Calculated properties

α-cristobalite SiO2(101) with 4.9 single silanols per nm², tricarbonyl(trimethylenemethane)ruthenium adsorbed on a full inhibitor layer of (dimethylamino)trimethylsilane (bound by SiMe3(NMe2) + H* → SiC3H9* + C2H7N; 2.5 per nm²), less one molecule per cell,, 1.63 nm² cell by transition-state theory on ωB97M-V//r2SCAN+rVV10 (remark: not checked against measurements; with estimated vibrations) => Arrhenius E_des for intact molecular desorption at 250 °C 0.68 eV, lg(k_des/s⁻¹), molecular desorption, T = 150 °C 9.4, lg(k_des/s⁻¹), molecular desorption, T = 250 °C 11.0, lg(k_des/s⁻¹), molecular desorption, T = 350 °C 12.0
clean tungsten (110) surface, reaction [C6H5N]H* + MoO2(acac)2 → [C6H5N]MoO2(acac)* + Hacac (MoO2(acac)2 = bis(acetylacetonato)dioxomolybdenum) at a full inhibitor layer of aniline (bound by aniline → C6H6N* + ½ H2; 2.7 per nm²), in-plane cell area 1.48 nm², pressure of the gas 10 Pa by transition-state theory on rev-vdW-DF2//r2SCAN+rVV10 (remark: not checked against measurements; from a constrained structure, not a true saddle; with estimated vibrations) => log10 of the net rate per site in s⁻¹ at 150 °C, for this reaction in the absence of competing ones -5.8, log10 of the net rate per site in s⁻¹ at 250 °C, for this reaction in the absence of competing ones -2.2, log10 of the net rate per site in s⁻¹ at 350 °C, for this reaction in the absence of competing ones 0.2
bare Ru(0001), reaction C2H5S2* → C2H4 + HS* + S* at a full inhibitor layer of 1,2-ethanedithiol (bound by ethanedithiol → C2H5S2* + ½ H2; 3.2 per nm²), 1.57 nm² cell by RPBE//r2SCAN+rVV10 (remark: r2SCAN+rVV10 missed its lab check on layers' densities and losses) => Ea 0.04 eV
bare Cu(111), tris(tert-butoxy)(hydroxy)silane adsorbed on a full inhibitor layer of butanethiol (bound by BuSH → C4H9S* + ½ H2; 6.1 per nm²), less one molecule per cell,, 1.48 nm² cell by transition-state theory on optB88-vdW//r2SCAN+rVV10 (remark: not checked against measurements; with estimated vibrations) => lg(k_des/s⁻¹), molecular desorption, T = 150 °C 10.3, lg(k_des/s⁻¹), molecular desorption, T = 250 °C 12.1
clean (100) surface of TiN, reaction Y(MeCp)3 → C18H20Y* + H* (by C-H scission, on the surface's metal atoms; Y(MeCp)3 = tris(methylcyclopentadienyl)yttrium) at a full inhibitor layer of aniline (bound by aniline → C6H6N* + ½ H2; 4.5 per nm²), in-plane cell area 1.78 nm², pressure of the gas 10 Pa by transition-state theory on rev-vdW-DF2//r2SCAN+rVV10 (remark: not checked against measurements; a higher saddle may lie on the way; a product has no bond to the surface, and might desorb; assumes that the H is carried off; from a constrained structure, not a true saddle; other bonds change too; with estimated vibrations) => log10 of the net rate per site in s⁻¹ at 150 °C, for this reaction in the absence of competing ones -35.1, log10 of the net rate per site in s⁻¹ at 250 °C, for this reaction in the absence of competing ones -28.6, log10 of the net rate per site in s⁻¹ at 350 °C, for this reaction in the absence of competing ones -24.1
model Ru native oxide: disordered RuO2 overlayer on Ru(0001), 3.8 OH per nm², tricarbonyl(trimethylenemethane)ruthenium adsorbed on a full inhibitor layer of acetylacetone (enol) (bound by Hacac + OH* → C5H7O2* + H2O; 2.5 per nm²), less one molecule per cell,, simulation cell cross-section 1.57 nm² by rev-vdW-DF2//r2SCAN+rVV10 (remark: not checked against measurements; its electronic state is in doubt; one patch of a glass that a learned potential made) => molecular ΔE_ads (negative for binding) -0.79 eV
product state of O-H* + Ru(cymene)(chd) → O-Ru(cymene)(chd·H)* on amorphous HfO2 with 6.7 OH per nm², reaction Ru(cymene)(chd·H)* + H2 → RuH(cymene)(chd·H)* + H* (with that H on an atom that held the fragment), in-plane cell area 1.19 nm², pressure of the gas 10 Pa by transition-state theory on optB88-vdW//r2SCAN+rVV10 (remark: not checked against measurements; a by-product's leaving isn't counted; a lower path may exist; a product has no bond to the surface, and might desorb; one patch of a glass that a learned potential made; other bonds change too; with estimated vibrations) => log10 of the net rate per site in s⁻¹ at 150 °C, for this reaction in the absence of competing ones -13.1, log10 of the net rate per site in s⁻¹ at 250 °C, for this reaction in the absence of competing ones -9.8, log10 of the net rate per site in s⁻¹ at 350 °C, for this reaction in the absence of competing ones -7.6, log10 of the net rate per site in s⁻¹ at 450 °C, for this reaction in the absence of competing ones -7.1
clean iridium (111) surface, reaction Hf(NMe2)4 → C8H23HfN4* + H* (by C-H scission; Hf(NMe2)4 = tetrakis(dimethylamido)hafnium) at a full inhibitor layer of (dimethylamino)trimethylsilane (bound by SiMe3(NMe2) → SiC5H14N* + ½ H2; 1.9 per nm²), less one molecule per cell,, simulation cell cross-section 1.59 nm² by r2SCAN+rVV10 => transition-state C–H distance (reacting atoms) 1.58 angstrom, transition-state H–Ir distance (reacting atoms) 1.62 angstrom, transition-state C–Ir distance (reacting atoms) 2.38 angstrom
amorphous Al2O3 (7.2 OH per nm²) after chemisorption of Mo(PhEt)2 as O-Mo(PhEt)(PhEt·H)* at O-H* sites, with no ligand released, reaction Mo(PhEt)(PhEt·H)* + H2 → MoH(PhEt)* + PhEt·H2, in-plane cell area 2.22 nm², pressure of the gas 10 Pa by transition-state theory on r2SCAN+rVV10 (remark: not checked against measurements; a lower path may exist; a spin crossing wasn't calculated; a structure isn't fully relaxed; an unconfirmed saddle; its electronic state is in doubt; one patch of a glass that a learned potential made; the saddle may be that of another motion; the slab has a lower form; with estimated vibrations) => Arrhenius activation energy Ea with the adsorbed state as initial state, T = 250 °C 1.31 eV, log10 of the first-order pre-exponential factor for reaction of the adsorbed species in s⁻¹ at 250 °C 11.9, log10[k(250 °C)/s⁻¹] for the adsorbed precursor state reacting -0.7, log10 kr (reverse reaction, kr in s⁻¹) at 250 °C 9.5, log10 of the reactive sticking coefficient at 250 °C -14.6
hydroxylated monoclinic ZrO2(-111), with 4.5 bridging OH per nm², carrying the product of O-H* + Ru(cymene)(chd) → O-Ru(cymene)(chd·H)*, reaction Ru(cymene)(chd·H)* + H2 → RuH(cymene)* + chd·H2, in-plane cell area 1.33 nm², pressure of the gas 10 Pa by transition-state theory on rev-vdW-DF2//r2SCAN+rVV10 (remark: not checked against measurements) => Ea,des of the gaseous product at 250 °C (Arrhenius) 0.84 eV, log10(k_des/s⁻¹) of the gaseous product at 250 °C 10.1
clean molybdenum (110) surface, reaction MoF6 → MoF4* + F* + F* at a full inhibitor layer of acetic acid (bound by AcOH → C2H3O* + O* + ½ H2; 3.9 per nm²), in-plane cell area 1.54 nm², pressure of the gas 10 Pa by transition-state theory on optB88-vdW//r2SCAN+rVV10 (remark: not checked against measurements; the adsorbed precursor is ionized, so this holds only at about one per cell; the product can fall back, so it assumes a further step that takes 1 s; with estimated vibrations) => log10 of the net rate per site in s⁻¹ at 250 °C, for this reaction in the absence of competing ones 3.5, log10 of the net rate per site in s⁻¹ at 400 °C, for this reaction in the absence of competing ones 0.0, log10 of the net rate per site in s⁻¹ at 550 °C, for this reaction in the absence of competing ones -2.2
amorphous MoO3 with 4.1 OH per nm² (a model of molybdenum's native oxide), carrying the product of O-H* + Mo(NtBu)2(NMe2)2 → O-Mo(NtBu)2(NMe2)* + HNMe2, reaction Mo(NtBu)2(NMe2)* + H2 → MoH(NtBu)(NHtBu)(NMe2)*, in-plane cell area 1.46 nm², pressure of the gas 10 Pa by transition-state theory on rev-vdW-DF2//r2SCAN+rVV10 (remark: not checked against measurements; from a constrained structure, not a true saddle; one patch of a glass that a learned potential made; the product can fall back, so it assumes a further step that takes 1 s; with estimated vibrations) => log10 of the net rate per site in s⁻¹ at 150 °C, for this reaction in the absence of competing ones -10.4, log10 of the net rate per site in s⁻¹ at 250 °C, for this reaction in the absence of competing ones -8.2, log10 of the net rate per site in s⁻¹ at 350 °C, for this reaction in the absence of competing ones -8.4, log10 of the net rate per site in s⁻¹ at 450 °C, for this reaction in the absence of competing ones -8.6
bare Co(0001), reaction Co(CO)3(NO) → Co(CO)3* + NO*, 0.84 nm² cell by r2SCAN+rVV10 => dTS(Co–N) of the bond cleaved in the reaction 2.57 angstrom, lower bound on the saddle-point imaginary frequency 117 cm^-1
clean c-TaN(100), distorted, reaction [C4H9O3P]H* + MoCl5 → [C4H9O3P]MoCl4* + HCl at a full inhibitor layer of butylphosphonic acid (bound by BuPO3H2 → PC4H10O3* + ½ H2; 5.2 per nm²), simulation cell cross-section 1.54 nm² by r2SCAN+rVV10 (remark: not checked against measurements; its electronic state is in doubt; the adsorbed precursor is ionized, so this holds only at about one per cell; the ideal slab's distortion is peculiar to this cell) => energy barrier with respect to the adsorbed state 2.66 eV
amorphous Si3N4 with 4.3 NH2 and 4.3 NH per nm², reaction N-[C6H12BO2]* + HfCl4 → N-HfCl3* + [C6H12BO2]Cl at a full inhibitor layer of pinacolborane (bound by HBpin + H* → BC6H12O2* + H2; 1.7 per nm²), less one molecule per cell,, 1.16 nm² cell, gas at 10 Pa by transition-state theory on optB88-vdW//r2SCAN+rVV10 (remark: not checked against measurements; its edge-sharing tetrahedra may be unusually reactive; one patch of a glass that a learned potential made; the slab has a lower form; with estimated vibrations) => log10[k(250 °C)/s⁻¹] for the adsorbed precursor state reacting -9.8
Si(100)-(2×1), with one H on each dimer atom, carrying the product of Si-H* + Ru(EtCp)(dmpd) → Si-Ru(EtCp)* + Hdmpd, reaction Ru(EtCp)* + H2 → RuH* + EtCpH, 1.18 nm² cell, gas at 10 Pa by transition-state theory on rev-vdW-DF2//r2SCAN+rVV10 (remark: not checked against measurements; other bonds change too; the reference surface relaxed to a lower form) => Ea,des of the gaseous product at 250 °C (Arrhenius) 2.28 eV, log10(k_des/s⁻¹) of the gaseous product at 250 °C -3.1
clean (001) surface of C54-type TiSi2, reaction [C6H6N]* + MoCl5 → Cl* + [C6H6N]MoCl4 at a full inhibitor layer of aniline (bound by aniline → C6H6N* + H*; 4.5 per nm²), in-plane cell area 1.57 nm², pressure of the gas 10 Pa by transition-state theory on r2SCAN+rVV10 (remark: not checked against measurements; from a constrained structure, not a true saddle; the adsorbed precursor is ionized, so this holds only at about one per cell; the slab has a lower form; with estimated vibrations) => log10 of the net rate per site in s⁻¹ at 250 °C, for this reaction in the absence of competing ones -10.5, log10 of the net rate per site in s⁻¹ at 400 °C, for this reaction in the absence of competing ones -8.7, log10 of the net rate per site in s⁻¹ at 550 °C, for this reaction in the absence of competing ones -7.5
native cobalt oxide, modelled as wurtzite CoO(0001) with 5.7 bridging OH/nm², reaction O-H* + Ru(cymene)(chd) → O-Ru(cymene)(chd·H)* (Ru(cymene)(chd) = (1,3-cyclohexadiene)(p-cymene)ruthenium), in-plane cell area 1.40 nm², pressure of the gas 10 Pa by transition-state theory on rev-vdW-DF2//r2SCAN+rVV10 (remark: this method missed its lab check on sticking probabilities; a lower path may exist; this method nearly closes the oxide's gap) => log10[k(250 °C)/s⁻¹] for the adsorbed precursor state reacting 3.0